Simulation summary

Task: estimate the r²SCAN result for PbTaNO2 (space group Imma).
Answer: hole conductivity effective mass (directional harmonic mean) 0.372 mₑ

Q: What does r2SCAN-L give for FeCo8 (space group I4/mmm, No. 139)?
A: The net magnetization is 1.76 Bohr magnetons per atom.

Q: What does HSE06 give for Sr2ZrHfO6 (space group P21/c, No. 14)?
A: The calculated min. direct gap is 5.557 eV.

Task: estimate the HSE12+SOC result for stannite Cu2HgGeS4 (space group I-42m) (-1% biaxial strain in the (100) plane).
Answer: calculated band gap Eg 1.59 eV
In the lab, unstrained Cu2HgGeS4 (high-temperature orthorhombic, Pmn21) shows a band gap of 1.6 eV.

Task: estimate the rVV10 result for TiPt2S2Se4 (space group P3m1) (at 0.5 GPa).
Answer: cell volume per atom 21.0 Å3/atom

Q: What does MACE-MPA-0 (machine-learned potential) give for NbAg2 (space group Immm, No. 71)?
A: The lowest zone-centre optic mode frequency (negative when imaginary) is 87.22 cm-1.

Q: What does HSE06 give for Sc3In2Ga2N7 (space group R3m, No. 160)?
A: The formation enthalpy is -0.83 eV atom⁻¹.

Q: What does PBEsol+SOC give for UCo2Ge2 (space group I4/mmm, No. 139) (ε_biax = +0.8% in the (001) plane) (remark: doubtful: the cells may be in different spin or electronic states, so their differences needn't come from the stated change)?
A: The electronic DOS in a window of about ±0.2 eV centered on the Fermi energy is 2.092 states/eV per atom, the maximum site-projected spin moment is 1.226 Bohr magnetons and the magnitude of the largest atomic orbital magnetic moment is 2.024 Bohr magnetons.

Task: estimate the PBEsol result for GaAlN2 (space group Pca21, No. 29).
Answer: calculated min. direct gap 2.989 eV

Task: estimate the MACE-MPA-0 (machine-learned potential) result for Ta3Sb2 (space group R-3m, No. 166).
Answer: formation enthalpy 0.01 eV atom⁻¹

Q: What does WC give for V3NiN (space group Pm-3m, No. 221) (lattice fixed to that of V3PtN)?
A: The net magnetization is 0.00 Bohr magnetons per atom.

Q: What does optB88-vdW give for AuBiTe (space group C2/c) (remark: doubtful: the gap is so narrow that the bands may be inverted)?
A: The hole conductivity effective mass (directional harmonic mean) is 0.312 mₑ.

Q: What does MACE-MPA-0 (machine-learned potential) give for LuScSi (space group I4/mmm, No. 139)?
A: The elastic constant C44 is 44.30 GPa, the Voigt-Reuss-Hill Poisson ratio ν_VRH is 0.232, the polycrystalline longitudinal sound velocity is 4.713 km/s, the transverse elastic wave velocity in the polycrystal is 2.785 km/s and the elastic-constant Debye temperature TD is 328.3 K.

Task: estimate the PBEsol+DMFT result for MoMnAs (space group P-43m, No. 215) (-0.75% [110] uniaxial strain).
Answer: largest long-lived d-shell local moment in the paramagnetic state 0.166 Bohr magnetons, largest instantaneous d-shell magnetic moment 1.933 Bohr magnetons and QP mass enhancement 1.226

Q: What does PET-OMat-S (machine-learned potential) give for CoNiB2 (space group Amm2, No. 38)?
A: The cell volume per atom is 7.9 Å3/atom.

Task: estimate the HSE06 result for KNp2Te6 (space group Immm, No. 71) (ε_biax = +2% in the (001) plane) (remark: doubtful: the k-points may have missed a band edge, or a crossing of bands).
Answer: spin polarization around the Fermi energy 71.97 % and maximum site-projected spin moment 3.593 Bohr magnetons

Q: What does MACE-MPA-0 (machine-learned potential) give for Ba2HfO4 (space group I4/mmm) (-1% biaxial strain in the (110) plane)?
A: The energy difference ΔE with respect to the unstrained lattice is 2.424 meV/atom and the average in-plane stress (tensile positive) is -2.305 GPa.

Q: What does r²SCAN give for C5H5Cl3Ti (space group P21/m) (at 1 GPa)?
A: The hole conductivity effective mass (directional harmonic mean) is 3.327 mₑ.

Task: estimate the r²SCAN result for MgCdS2 (space group P3m1, No. 156) (ε_biax = +2% in the (10-10) plane).
Answer: hole conductivity effective mass (directional harmonic mean) 0.584 mₑ, energy difference ΔE with respect to the unstrained lattice 4.977 meV/atom and average in-plane stress (tensile positive) 1.662 GPa

Q: What does DSH give for PbSnO3 (space group R3c, No. 161)?
A: The onset energy of strong light absorption (abs. coeff. 10/μm) is 4.718 eV, the spectral reflectance at 589 nm is 15.08 %, the index of refraction n for 589 nm light is 2.270, the extinction coefficient at 589 nm is 0.000, the index of refraction n for 193 nm light is 2.825 and the extinction coefficient at 193 nm is 0.615.

Q: What does PBEsol+D3(BJ) give for C6H4S4 (space group P21/c, No. 14) (remark: doubtful)?
A: The electron effective mass m* is 1.38 mₑ.

Task: estimate the HSE06 result for CaGeCl4 (space group C2/m, No. 12).
Answer: calculated min. direct gap 4.069 eV

Task: estimate the GW (G0W0@PBEsol) result for LiNGeO (space group R-3, No. 148).
Answer: calculated band gap Eg 2.41 eV

Q: What does r²SCAN give for Mg2Sn2HgTe5 (space group Cm, No. 8)?
A: The electronic DOS in a window of about ±0.2 eV centered on the Fermi energy is 0.275 states/eV per atom.